Simulation summary

We ran RPBE//rev-vdW-DF2 on the reaction Ir(EtCp)(CO)2* → Ir(cyclo[C(CHCH3)CHCHCHCH])(CO)2* + H* on Ir(111) precovered with 5.6 CO per nm² (1.61 nm² cell) (remark: the reactant is unbound in this method, so this means little) and found that its intrinsic activation energy of the surface step, from the adsorbed reactant is 1.47 eV.
When the reaction Ru(Me-amd)2(CO)2* → Ru(CH3NC(CH3)NCH2)(Me-amd)(CO)2* + H* on Ru(0001) precovered with 5.0 CH3 per nm² (1.59 nm² cell, Me-amd: N,N'-dimethylacetamidinate) is calculated with r2SCAN+rVV10//rev-vdW-DF2 (remark: the same calculation in rev-vdW-DF2 missed its lab check on clean surfaces' barriers), the intrinsic activation energy of the surface step, from the adsorbed reactant is 0.61 eV.